Relaxed structures from a DFT study of a vacancy of Zn in ZnTe (F-43m)

They can include metastable forms and reference structures, such as a clean host or a free molecule. Learned potentials proposed many of the starting structures, and made any amorphous part.

A periodic cell (Te128Zn127), relaxed in HSE06:
255
Lattice="-12.2927 12.2927 12.2927 12.2927 -12.2927 12.2927 12.2927 12.2927 -12.2927" pbc="T T T"
Zn 12.303 9.229 -9.209
Zn 9.234 12.293 -9.212
Te 7.681 7.694 -7.683
Te 13.835 7.699 -7.663
Te 10.772 10.766 -7.661
Te 7.69 13.826 -7.674
Zn 6.131 6.179 -6.133
Zn 12.294 6.151 -6.144
Zn 9.225 9.22 -6.14
Zn 6.152 12.293 -6.131
Te 7.675 4.621 -4.616
Te 16.898 7.637 -4.643
Te 4.605 7.707 -4.597
Te 10.763 7.69 -4.602
Te 7.704 10.766 -4.593
Te 4.614 13.828 -4.598
Zn 6.143 3.083 -3.072
Zn 15.366 6.117 -3.085
Zn 9.22 6.151 -3.071
Zn 6.156 9.229 -3.062
Zn 12.302 9.223 -3.062
Zn 3.07 12.296 -3.063
Zn 6.145 15.376 -3.071
Zn 9.224 12.29 -3.023
Te 13.813 7.636 -1.551
Te 1.544 1.541 -1.538
Te 4.611 4.622 -1.537
Te 10.741 4.593 -1.542
Te 16.904 4.595 -1.539
Te 7.701 7.699 -1.53
Te 4.609 10.757 -1.53
Te 10.823 10.799 -1.509
Te 1.534 13.834 -1.528
Te 7.68 13.836 -1.53
Te 4.61 16.915 -1.538
Zn 0.009 0.003 -0.002
Zn 6.136 0.003 0.003
Zn 12.285 0.003 0.003
Zn 18.445 0.003 -0.002
Zn 3.072 3.084 0
Zn 9.207 3.064 0.004
Zn 15.365 3.064 0.001
Zn 12.28 6.117 0.001
Zn 18.45 6.117 0
Zn 6.154 6.157 0.001
Zn 15.365 9.126 0
Zn 3.072 9.213 0
Zn 9.25 9.244 0.003
Zn 6.147 12.289 0.006
Zn 9.24 15.324 0.019
Zn 3.072 15.377 0
Zn 3.072 21.506 0
Te 1.542 -1.535 1.538
Te 7.671 -1.526 1.543
Te 13.826 -1.524 1.54
Te 19.984 -1.526 1.544
Te -1.526 1.536 1.542
Te 4.601 1.541 1.539
Te 10.745 1.536 1.542
Te 16.905 1.534 1.541
Te 1.534 4.622 1.538
Te 7.662 4.594 1.538
Te 13.826 4.595 1.54
Te 19.989 4.593 1.543
Te 10.722 7.637 1.533
Te 4.613 7.684 1.541
Te 1.535 10.757 1.531
Te 7.697 10.764 1.535
Te 4.611 13.834 1.529
Te 1.534 16.915 1.539
Te -1.525 19.999 1.533
Te 16.917 7.636 1.552
Te 13.777 10.55 1.588
Zn 6.142 -3.067 3.084
Zn 12.285 -3.057 3.08
Zn 3.078 -0.004 3.075
Zn 9.204 0.008 3.086
Zn 15.362 0.003 3.08
Zn 0.001 3.083 3.073
Zn 6.131 3.07 3.09
Zn 12.285 3.067 3.081
Zn 18.442 3.066 3.077
Zn 3.078 6.145 3.083
Zn 9.191 6.12 3.081
Zn 15.364 6.117 3.086
Zn 12.223 9.104 3.142
Zn -0.011 9.229 3.062
Zn 6.155 9.226 3.07
Zn 3.075 12.296 3.064
Zn 9.252 12.305 3.055
Zn 0 15.376 3.071
Zn 6.162 15.362 3.059
Zn -3.061 18.472 3.059
Zn 3.073 18.45 3.082
Te 7.681 -4.609 4.607
Te 13.826 -4.586 4.615
Te 4.607 -1.529 4.625
Te 10.75 -1.522 4.615
Te 16.909 -1.526 4.619
Te 1.542 1.543 4.608
Te 7.667 1.537 4.627
Te 13.824 1.536 4.62
Te -1.53 4.622 4.617
Te 4.602 4.607 4.632
Te 10.75 4.603 4.616
Te 16.908 4.593 4.624
Te 13.833 7.637 4.643
Te 1.54 7.707 4.597
Te 7.679 7.684 4.609
Te 10.751 10.746 4.615
Te -1.559 10.766 4.594
Te 4.615 10.766 4.599
Te 1.531 13.828 4.598
Te 7.699 13.83 4.595
Te -1.544 16.914 4.603
Te 4.61 16.887 4.59
Zn 12.292 -6.134 6.134
Zn 9.224 -3.073 6.141
Zn 15.357 -3.056 6.147
Zn -3.083 3.086 6.138
Zn 0.013 6.179 6.134
Zn -3.08 9.22 6.14
Zn 3.08 9.236 6.146
Zn -0.008 12.293 6.132
Zn 6.158 12.301 6.132
Zn 3.076 15.357 6.135
Zn 6.153 18.412 6.119
Zn 3.075 -3.049 6.178
Zn 0.049 -0.003 6.152
Zn 6.127 0.012 6.18
Zn 12.28 0.008 6.162
Zn 3.091 3.031 6.168
Zn 9.209 3.077 6.157
Zn 15.362 3.064 6.158
Zn 12.284 6.12 6.175
Zn 6.146 6.158 6.16
Zn 9.213 9.22 6.152
Zn -3.065 15.379 6.156
Te 10.758 -4.609 7.684
Te 7.687 -1.547 7.679
Te 13.823 -1.527 7.694
Te -1.53 1.528 7.691
Te 4.611 1.535 7.745
Te 10.738 1.537 7.699
Te -4.604 4.622 7.691
Te 7.684 4.621 7.681
Te 13.828 4.594 7.704
Te 1.603 4.673 7.673
Te -1.537 7.695 7.684
Te 4.612 7.707 7.679
Te 10.756 7.684 7.687
Te -4.627 10.766 7.661
Te 1.529 10.766 7.674
Te 7.687 10.77 7.678
Te -1.545 13.826 7.675
Te 4.614 13.829 7.673
Te 1.53 16.886 7.669
Te 1.563 -1.493 7.751
Zn -0.295 3.458 8.925
Zn 9.247 -6.173 9.212
Zn 15.359 -6.148 9.211
Zn 6.214 -3.188 9.151
Zn 12.282 -3.067 9.224
Zn 9.185 0.012 9.239
Zn 12.276 3.07 9.234
Zn -3.087 6.179 9.234
Zn 9.206 6.158 9.22
Zn 15.364 6.158 9.212
Zn -6.158 9.229 9.21
Zn 0.009 9.226 9.23
Zn 6.152 9.236 9.213
Zn 12.296 9.226 9.21
Zn -3.089 12.293 9.213
Zn 3.075 12.296 9.213
Zn 9.234 12.301 9.208
Zn -0.004 15.359 9.217
Zn 6.153 15.36 9.213
Zn 3.169 -0.056 9.349
Zn 6.094 3.195 9.271
Zn 3.183 6.162 9.317
Te 4.66 -1.743 10.705
Te -1.546 10.766 10.749
Te 10.775 -7.699 10.756
Te 7.715 -4.656 10.761
Te 13.825 -4.608 10.753
Te 10.74 -1.529 10.759
Te 7.621 1.535 10.754
Te 4.523 4.55 10.842
Te 10.733 4.607 10.763
Te -1.548 4.673 10.824
Te -4.623 7.706 10.761
Te 1.539 7.699 10.76
Te 7.687 7.707 10.754
Te 13.825 7.684 10.753
Te -7.69 10.757 10.756
Te 4.612 10.769 10.754
Te 10.766 10.766 10.751
Te -4.622 13.828 10.752
Te 1.532 13.827 10.753
Te 7.692 13.829 10.752
Te 2.083 1.441 11.303
Zn 6.016 -0.056 12.196
Zn 6.048 6.162 12.182
Zn 9.23 -9.228 12.29
Zn 12.284 -6.135 12.292
Zn 9.187 -3.049 12.291
Zn 12.291 -0.004 12.288
Zn 9.198 3.031 12.275
Zn -6.138 6.144 12.299
Zn 12.283 6.144 12.288
Zn -3.074 9.236 12.301
Zn 3.072 9.231 12.293
Zn 9.219 9.236 12.285
Zn 0.128 -0.056 12.39
Zn 0.097 6.162 12.404
Te 4.061 1.441 13.281
Te 1.622 4.55 13.744
Te 10.736 -4.593 13.824
Te 7.614 -1.493 13.802
Te -1.476 1.535 13.832
Te 10.758 1.543 13.823
Te -4.589 4.607 13.823
Te 7.692 4.673 13.762
Te -7.68 7.684 13.833
Te -1.542 7.707 13.832
Te 4.606 7.699 13.827
Zn 2.976 -0.056 15.236
Zn 9.213 -0.003 15.317
Zn 0.051 3.195 15.315
Zn 2.961 6.162 15.269
Zn 9.217 -6.141 15.365
Zn 6.135 -3.069 15.356
Zn -3.061 6.158 15.367
Zn 6.135 9.226 15.356
Zn 6.441 3.459 15.662
Te 4.581 -1.493 16.835
Te 1.534 1.535 16.841
Te 7.674 -4.603 16.895
Te 7.675 1.528 16.896
Te -1.539 4.621 16.905
Te 4.542 4.673 16.913
Zn 6.144 -6.141 18.438
Zn 3.07 -3.049 18.408
Zn 0.018 0.012 18.406
Zn 6.096 -0.003 18.434
Zn 3.054 3.031 18.419
Zn -3.064 3.077 18.429
Te 4.603 -4.593 19.957
Te 1.538 -1.529 19.961
Te -1.522 1.537 19.959
Te 4.602 1.543 19.979
Te -4.605 4.603 19.97
Te 1.543 4.607 19.954
Zn 3.067 -0.004 21.512
Zn 0.014 3.07 21.497

A periodic cell (Te128Zn127, charge -1, net moment 1 μB), relaxed in r2SCAN:
255
Lattice="-12.2286 12.2286 12.2286 12.2286 -12.2286 12.2286 12.2286 12.2286 -12.2286" pbc="T T T"
Zn 12.23 9.166 -9.165
Zn 9.173 12.228 -9.167
Te 13.758 7.644 -7.636
Te 10.702 10.7 -7.637
Zn 12.223 6.109 -6.109
Zn 9.177 9.162 -6.108
Zn 6.118 12.228 -6.112
Zn 12.248 12.203 -6.089
Te 13.757 4.59 -4.586
Te 4.587 7.641 -4.587
Te 10.702 7.64 -4.583
Te 7.648 10.7 -4.583
Te 13.761 10.681 -4.554
Te 10.707 13.746 -4.579
Zn 12.224 3.07 -3.061
Zn 3.057 6.113 -3.057
Zn 9.176 6.109 -3.062
Zn 6.121 9.167 -3.055
Zn 6.12 15.281 -3.054
Zn 3.061 18.344 -3.06
Zn 18.325 3.082 -3.044
Zn 15.192 6.184 -3.009
Zn 12.29 9.07 -2.996
Zn 9.196 12.204 -3.037
Te 1.528 1.528 -1.528
Te 7.643 1.528 -1.528
Te 13.759 1.541 -1.527
Te 19.865 1.537 -1.527
Te 4.587 4.585 -1.527
Te 10.7 4.59 -1.529
Te 16.8 4.615 -1.536
Te 1.528 7.643 -1.528
Te 7.65 7.644 -1.528
Te 4.588 10.701 -1.531
Te 10.732 10.681 -1.525
Te 7.651 13.749 -1.529
Te 1.529 13.757 -1.529
Te 4.589 16.812 -1.528
Te 1.529 19.871 -1.529
Te 13.868 7.741 -1.418
Zn 12.277 6.184 -0.093
Zn 6.116 -0.001 -0.001
Zn 12.233 0.01 -0.003
Zn 18.34 0.007 0.004
Zn 3.059 3.056 0.001
Zn 9.177 3.065 -0.007
Zn 15.285 3.093 0
Zn -0.003 6.115 0.004
Zn 6.122 6.117 -0.003
Zn 3.058 9.171 0
Zn 9.2 9.167 0.004
Zn 6.12 12.224 0.005
Zn 3.057 15.284 0.002
Zn 9.186 15.267 0.008
Zn 0 18.342 0
Zn 12.295 12.145 0.065
Te 1.526 -1.528 1.531
Te 7.645 -1.529 1.53
Te 13.759 -1.526 1.527
Te 19.871 -1.528 1.53
Te 4.587 1.527 1.531
Te 10.704 1.535 1.528
Te 16.811 1.538 1.526
Te 1.529 4.583 1.532
Te 7.647 4.59 1.529
Te 13.75 4.615 1.515
Te 4.588 7.642 1.531
Te 10.725 7.647 1.527
Te 13.862 10.588 1.461
Te 1.528 10.698 1.529
Te 7.649 10.697 1.528
Te 10.717 13.734 1.526
Te -1.53 13.754 1.528
Te 4.587 13.756 1.53
Te 1.529 16.814 1.53
Te -1.53 19.87 1.53
Zn 12.242 3.081 3.04
Zn 9.192 6.134 3.039
Zn 15.302 6.178 3.004
Zn 12.269 9.255 3.007
Zn 6.114 -3.055 3.064
Zn 12.232 -3.057 3.055
Zn 3.061 -0.004 3.064
Zn 9.177 0.005 3.054
Zn 15.289 0.007 3.055
Zn 0.002 3.052 3.063
Zn 6.12 3.061 3.055
Zn 18.338 3.073 3.052
Zn 3.061 6.111 3.062
Zn -0.003 9.167 3.059
Zn 6.121 9.174 3.058
Zn 3.056 12.228 3.059
Zn 9.178 12.23 3.061
Zn -0.003 15.282 3.056
Zn 6.112 15.289 3.063
Zn 3.054 18.345 3.065
Te 7.642 -4.588 4.589
Te 4.585 -1.531 4.592
Te 10.704 -1.527 4.582
Te 16.815 -1.528 4.585
Te 1.528 1.52 4.594
Te 7.646 1.53 4.584
Te 13.758 1.537 4.579
Te 19.869 1.534 4.584
Te -1.531 4.584 4.587
Te 4.586 4.578 4.592
Te 10.703 4.591 4.582
Te 16.807 4.608 4.568
Te 1.53 7.639 4.59
Te 7.646 7.641 4.585
Te 13.747 7.655 4.573
Te -1.529 10.699 4.586
Te 4.586 10.7 4.588
Te 10.695 10.7 4.591
Te 1.529 13.756 4.586
Te 7.641 13.759 4.589
Te -1.532 16.81 4.582
Te 4.586 16.818 4.59
Te -4.587 19.869 4.585
Zn 6.096 -6.094 6.135
Zn 12.227 -6.116 6.115
Zn 3.061 -3.061 6.143
Zn 9.17 -3.053 6.115
Zn 15.286 -3.059 6.114
Zn 6.118 0.001 6.121
Zn 12.232 0.006 6.109
Zn -3.051 3.049 6.121
Zn 3.065 3.039 6.129
Zn 9.177 3.063 6.109
Zn 15.287 3.072 6.101
Zn 0.004 6.106 6.121
Zn 6.119 6.114 6.113
Zn 12.237 6.128 6.1
Zn -3.061 9.171 6.111
Zn 3.059 9.171 6.118
Zn 9.172 9.176 6.114
Zn -0.002 12.228 6.114
Zn 6.111 12.234 6.12
Zn -3.063 15.28 6.109
Zn 3.05 15.294 6.12
Te 7.638 -7.637 7.646
Te 13.757 -7.644 7.644
Te 10.7 -4.586 7.642
Te 7.648 -1.529 7.638
Te 13.758 -1.528 7.641
Te 10.704 1.531 7.64
Te 16.815 1.535 7.636
Te -4.585 4.584 7.642
Te 7.643 4.583 7.643
Te 13.758 4.591 7.64
Te -1.529 7.639 7.643
Te 4.586 7.639 7.646
Te 10.699 7.642 7.643
Te -4.586 10.699 7.643
Te 1.53 10.701 7.646
Te 7.639 10.701 7.648
Te -7.644 13.754 7.642
Te -1.53 13.756 7.642
Te 4.584 13.764 7.647
Te -4.59 16.81 7.64
Te 4.584 -4.582 7.669
Te 4.583 1.506 7.659
Te 1.529 4.572 7.65
Zn 12.225 -9.169 9.174
Zn 9.157 -6.1 9.18
Zn 12.223 -3.055 9.173
Zn 6.063 -2.972 9.213
Zn 3.124 -0.084 9.238
Zn 9.165 0.003 9.167
Zn 15.286 0.002 9.168
Zn 0.021 3.024 9.193
Zn 6.116 3.042 9.171
Zn 12.23 3.06 9.168
Zn -3.051 6.106 9.176
Zn 3.061 6.103 9.176
Zn 9.172 6.113 9.17
Zn -6.113 9.167 9.169
Zn 0.001 9.171 9.173
Zn 6.112 9.172 9.175
Zn 12.229 9.174 9.167
Zn -3.057 12.228 9.17
Zn 3.054 12.239 9.177
Zn 9.166 12.235 9.175
Zn -6.116 15.282 9.169
Te 10.696 -7.638 10.701
Te 7.629 -4.573 10.69
Te 10.695 -1.53 10.7
Te 1.54 1.486 10.711
Te 7.643 1.523 10.702
Te -1.521 4.572 10.701
Te 4.583 4.572 10.703
Te 10.7 4.584 10.701
Te -4.582 7.639 10.702
Te 1.529 7.638 10.701
Te 7.641 7.64 10.702
Te -7.643 10.698 10.7
Te -1.526 10.701 10.702
Te 4.584 10.703 10.703
Te 10.697 10.701 10.701
Te 4.516 -1.641 10.806
Zn 12.225 -12.226 12.23
Zn 9.157 -9.156 12.23
Zn 6.06 -6.05 12.244
Zn 9.146 -3.057 12.23
Zn 6.064 -0.058 12.154
Zn 12.223 -0.004 12.226
Zn 3.062 3.018 12.234
Zn 9.166 3.049 12.224
Zn -6.11 6.11 12.232
Zn 0.005 6.103 12.233
Zn 6.111 6.102 12.226
Zn -9.172 9.171 12.23
Zn -3.054 9.171 12.231
Zn 3.057 9.17 12.229
Zn 9.17 9.169 12.23
Te 7.624 -7.62 13.75
Te 4.529 -4.506 13.702
Te 10.693 -10.693 13.758
Te 10.697 -4.584 13.757
Te 7.631 -1.524 13.755
Te 4.585 1.494 13.756
Te -4.579 4.578 13.757
Te 1.531 4.572 13.755
Te 7.638 4.577 13.757
Te -7.641 7.641 13.759
Te -1.526 7.639 13.758
Te 4.584 7.638 13.756
Zn 6.074 -3.086 15.246
Zn 2.983 -0.058 15.236
Zn 9.163 -6.111 15.284
Zn 9.159 -0.012 15.276
Zn -0.001 3.042 15.287
Zn 6.096 3.03 15.268
Zn -3.059 6.113 15.29
Zn 3.054 6.102 15.283
Zn 9.165 6.106 15.283
Zn 6.113 9.167 15.285
Te 7.638 -4.581 16.81
Te 4.583 -1.524 16.804
Te 1.53 1.522 16.815
Te 7.64 1.524 16.812
Te -1.528 4.582 16.815
Te 4.585 4.577 16.81
Te 1.53 7.64 16.813
Zn 6.112 -6.112 18.335
Zn 3.058 -3.057 18.318
Zn -0.005 0.003 18.337
Zn 6.104 -0.011 18.331
Zn 3.052 3.049 18.338
Zn -3.063 3.063 18.348
Zn 6.111 6.106 18.338
Te 4.585 -4.584 19.869
Te 1.528 -1.53 19.867
Te -1.532 1.531 19.876
Zn 3.054 -0.004 21.395

A periodic cell (Te128Zn127, charge -1, net moment 1 μB), relaxed in HSE06:
255
Lattice="-12.2927 12.2927 12.2927 12.2927 -12.2927 12.2927 12.2927 12.2927 -12.2927" pbc="T T T"
Zn 12.295 9.216 -9.21
Zn 9.224 12.29 -9.212
Te 7.689 7.684 -7.676
Te 13.83 7.685 -7.675
Te 10.762 10.757 -7.672
Zn 12.287 6.145 -6.138
Zn 9.237 9.21 -6.128
Zn 6.154 12.29 -6.142
Te 4.612 7.683 -4.609
Te 10.776 7.686 -4.589
Te 7.693 10.757 -4.603
Zn 12.287 3.082 -3.079
Zn 18.429 3.083 -3.07
Zn 3.073 6.147 -3.073
Zn 9.228 6.145 -3.078
Zn 6.155 9.216 -3.071
Zn 3.074 12.295 -3.076
Zn 6.154 15.361 -3.071
Zn 3.076 18.438 -3.074
Zn 15.272 6.207 -3.033
Zn 12.378 9.137 -2.988
Zn 9.253 12.267 -3.048
Te 16.883 4.617 -1.559
Te 1.535 1.537 -1.536
Te 13.828 1.543 -1.537
Te 19.971 1.539 -1.536
Te 4.61 4.611 -1.535
Te 10.751 4.607 -1.539
Te 1.536 7.684 -1.536
Te 7.691 7.685 -1.536
Te 10.795 10.741 -1.522
Te 4.612 10.758 -1.539
Te 1.537 13.829 -1.537
Te 7.693 13.822 -1.538
Te 4.613 16.9 -1.536
Te 1.537 19.977 -1.537
Te 13.955 7.753 -1.41
Zn 12.333 6.207 -0.093
Zn -0.004 0.003 0.002
Zn 6.145 -0.001 0
Zn 12.295 0.006 -0.003
Zn 18.439 0.001 0.003
Zn 3.075 3.072 0.001
Zn 9.221 3.078 -0.005
Zn 15.367 3.094 0.001
Zn -0.001 6.146 0.003
Zn 6.155 6.15 -0.004
Zn 3.076 9.22 0
Zn 9.251 9.216 0.004
Zn 6.155 12.29 0.003
Zn 3.074 15.365 0.002
Zn 0 18.439 0
Te 1.534 -1.534 1.54
Te 7.681 -1.538 1.538
Te 13.83 -1.536 1.535
Te 19.977 -1.537 1.54
Te 4.61 1.536 1.539
Te 10.754 1.536 1.535
Te 16.9 1.538 1.534
Te 1.536 4.607 1.54
Te 7.686 4.613 1.537
Te 13.807 4.617 1.517
Te 4.612 7.682 1.537
Te 10.782 7.685 1.534
Te 1.536 10.755 1.535
Te 7.691 10.755 1.534
Te -1.537 13.83 1.535
Te 4.612 13.828 1.537
Te 1.538 16.903 1.538
Te -1.537 19.975 1.539
Zn 15.315 6.17 3.049
Zn 12.332 9.312 3.013
Zn 6.142 -3.07 3.082
Zn 12.293 -3.074 3.072
Zn 18.442 -3.079 3.077
Zn 3.076 -0.003 3.082
Zn 9.22 0.002 3.073
Zn 15.368 0.001 3.074
Zn 0.002 3.068 3.081
Zn 6.151 3.077 3.072
Zn 12.295 3.083 3.063
Zn 18.432 3.08 3.067
Zn 3.078 6.142 3.077
Zn 9.24 6.166 3.053
Zn -0.001 9.216 3.074
Zn 6.155 9.223 3.07
Zn 3.073 12.292 3.073
Zn 9.228 12.297 3.074
Zn -0.003 15.365 3.073
Zn 6.145 15.37 3.078
Zn 3.069 18.442 3.082
Te 7.679 -4.611 4.613
Te 4.607 -1.538 4.618
Te 10.758 -1.536 4.608
Te 16.906 -1.537 4.612
Te 1.535 1.53 4.621
Te 7.683 1.538 4.608
Te 13.829 1.539 4.605
Te 19.974 1.543 4.608
Te -1.544 4.611 4.608
Te 4.608 4.602 4.617
Te 10.756 4.613 4.606
Te 16.893 4.632 4.588
Te 1.536 7.679 4.612
Te 7.686 7.682 4.606
Te 13.807 7.701 4.603
Te -1.54 10.755 4.605
Te 4.61 10.754 4.609
Te 10.752 10.758 4.612
Te 1.536 13.827 4.608
Te 7.681 13.831 4.61
Te -1.539 16.901 4.608
Te 4.61 16.906 4.613
Zn 12.29 -6.146 6.147
Zn 9.214 -3.068 6.149
Zn 15.366 -3.076 6.147
Zn 12.293 0.003 6.144
Zn 9.222 3.078 6.141
Zn 15.362 3.084 6.136
Zn 6.151 6.147 6.142
Zn 12.295 6.156 6.137
Zn -3.084 9.222 6.136
Zn 3.075 9.218 6.147
Zn 9.221 9.225 6.141
Zn -0.003 12.292 6.144
Zn 6.145 12.295 6.147
Zn -3.079 15.362 6.141
Zn 3.067 15.371 6.149
Zn 6.126 -6.127 6.167
Zn 3.076 -3.077 6.179
Zn 0.024 -0.025 6.18
Zn 6.147 0.004 6.155
Zn -3.065 3.065 6.155
Zn 3.082 3.054 6.165
Zn 0.002 6.138 6.151
Te 7.679 -7.679 7.683
Te 13.829 -7.681 7.685
Te 4.607 -4.608 7.709
Te 10.756 -4.608 7.681
Te 1.55 -1.551 7.722
Te 7.685 -1.535 7.679
Te 13.83 -1.536 7.682
Te -1.529 1.528 7.691
Te 4.606 1.515 7.704
Te 10.759 1.539 7.68
Te 16.904 1.544 7.675
Te -4.612 4.611 7.676
Te 1.535 4.598 7.689
Te 7.683 4.611 7.681
Te 13.829 4.614 7.68
Te -1.544 7.68 7.676
Te 4.609 7.68 7.684
Te 10.754 7.684 7.683
Te -4.615 10.755 7.68
Te 1.535 10.755 7.683
Te 7.681 10.756 7.685
Te -7.685 13.83 7.683
Te -1.54 13.826 7.68
Te 4.608 13.829 7.682
Te -4.612 16.901 7.681
Te 1.534 16.9 7.679
Zn 12.289 -9.218 9.22
Zn 9.209 -6.137 9.222
Zn 12.287 -3.07 9.222
Zn 9.21 0.005 9.214
Zn 0.024 3.039 9.244
Zn 6.147 3.064 9.215
Zn 12.293 3.075 9.216
Zn -3.069 6.138 9.222
Zn 3.076 6.137 9.222
Zn 9.219 6.146 9.217
Zn -6.146 9.216 9.219
Zn -0.003 9.218 9.217
Zn 6.145 9.219 9.22
Zn 12.294 9.223 9.214
Zn -3.075 12.292 9.217
Zn 3.069 12.298 9.222
Zn 9.217 12.296 9.22
Zn -6.147 15.365 9.217
Zn 6.086 -2.981 9.26
Zn 3.154 -0.087 9.306
Te 7.675 -4.591 10.734
Te 10.753 -7.679 10.756
Te 10.749 -1.536 10.756
Te 1.551 1.496 10.771
Te 7.685 1.54 10.754
Te -1.53 4.598 10.755
Te 4.607 4.601 10.757
Te 10.758 4.611 10.756
Te -4.608 7.679 10.756
Te 1.534 7.679 10.754
Te 7.681 7.682 10.758
Te -7.684 10.755 10.755
Te -1.537 10.755 10.755
Te 4.608 10.757 10.757
Te 10.755 10.757 10.757
Te -4.612 13.827 10.756
Te 4.54 -1.664 10.883
Zn 6.122 -6.122 12.242
Zn 6.086 -0.041 12.2
Zn 9.208 -9.209 12.289
Zn 9.199 -3.075 12.294
Zn 12.287 -0.003 12.289
Zn 3.076 3.04 12.296
Zn -3.055 3.054 12.302
Zn 9.214 3.07 12.287
Zn -6.143 6.142 12.298
Zn 0.002 6.137 12.296
Zn 6.142 6.137 12.289
Zn -9.22 9.22 12.295
Zn -3.072 9.218 12.295
Zn 3.072 9.217 12.292
Zn 9.22 9.217 12.294
Zn 0.086 -0.087 12.374
Te 10.748 -10.749 13.832
Te 7.66 -7.661 13.821
Te 4.61 -4.609 13.83
Te 10.754 -4.608 13.827
Te 1.663 -1.664 13.76
Te 7.676 -1.515 13.811
Te -1.516 1.515 13.826
Te 4.607 1.51 13.827
Te -4.603 4.602 13.828
Te 1.537 4.601 13.827
Te 7.679 4.606 13.83
Te -7.683 7.682 13.832
Te -1.536 7.68 13.829
Te 4.61 7.68 13.83
Zn 6.123 -3.023 15.343
Zn 2.98 -0.041 15.306
Zn 6.126 3.052 15.346
Zn 9.212 -6.14 15.36
Zn 9.209 -0.003 15.356
Zn -0.005 3.064 15.367
Zn -3.078 6.147 15.371
Zn 3.069 6.137 15.362
Zn 9.215 6.141 15.365
Te 7.661 -4.601 16.881
Te 4.591 -1.515 16.896
Te 1.534 1.54 16.905
Te 7.679 1.536 16.899
Te -1.539 4.611 16.903
Te 4.61 4.606 16.899
Te 1.538 7.682 16.901
Zn 6.14 -6.14 18.432
Zn 3.074 -3.075 18.419
Zn -0.006 0.005 18.43
Zn 6.136 -0.003 18.429
Zn -3.079 3.078 18.442
Zn 3.067 3.07 18.433
Zn 6.145 6.141 18.434
Te 4.607 -4.608 19.974
Te 1.536 -1.536 19.969
Te -1.54 1.539 19.979
Zn 3.069 -0.003 21.506
